We ran perturbation theory (r2SCAN) on rhombohedral IrTe6I3 in R-3c, rhombohedral and found that its high-frequency dielectric constant ε∞ used in the AMSET calculation is 12.4.

We ran Boltzmann equation in the hybrid HSE06 on orthorhombic MgZn3O4 in Pmn21, orthorhombic (temperature: 300) and found that its average lattice thermal conductivity at 300 K from the Boltzmann transport equation (HSE06) is 32.07 W/m-K, its smallest eigenvalue of the HSE06 κl tensor at 300 K is 30.34 W/m-K, its ratio of the largest to the smallest principal lattice thermal conductivity at 300 K calculated with the HSE06 hybrid functional is 1.13, its average frequency-normalised phonon broadening at 300 K at the HSE06 level is 1.0 % and its off-diagonal share of the lattice thermal conductivity at 300 K in an HSE06 BTE calculation is 0.99 %.